Calculated properties

Formula, Symmetry, Case, Theory, Remark, Result, measured
L12 FeNi₃, -, +1% biaxial strain in the (001) plane, LAK, -, density of states N(E) averaged over approximately EF ± 0.2 eV 0.515 states/eV per atom; mean Fermi velocity ⟨vF⟩ 3.979 10⁵ m/s; spin polarization near the Fermi level -52.10 %; maximum spin magnetic moment on a single atom 3.334 Bohr magnetons; strain energy Es 1.847 meV/atom; average in-plane stress (tensile positive) 2.145 GPa, "unstrained FeNi3 (Cu3Au type (L1_2), Pm-3m): ordered moment 2.97 μB (for Fe, 298 K, neutron diffraction and magnetization)"
orthorhombic Mg₂Hg₂SeSTe₂, Pmm2, -, HSE06+D3(BJ), -, computed band gap 1.33 eV, -
cubic Sn, Pm3̄m, started as Pm-3m, optB88-vdW, -, density of states N(E) averaged over approximately EF ± 0.4 eV 0.640 states/eV per atom, -
trigonal In₈P₃As₂Sb₃, P3m1, -, DFT (PBE), -, ΔEf -0.14 eV per atom, -
cubic TiMo intermetallic, Pm3̄m, -, DFT (PBEsol), -, atomic volume 15.3 A^3/atom, -
tetragonal TaWCo₆ intermetallic, P4/mmm, -, SCAN, doubtful, net spin moment 0.32 μB/atom, -
monoclinic Sc₄O₃S₃, P2/m, -, HSE06 hybrid DFT, -, computed smallest direct gap 1.006 eV, -
trigonal Ge₂Si, P3m1, -, GFN1-xTB (tight binding), -, atomic volume 23.5 A^3/atom, -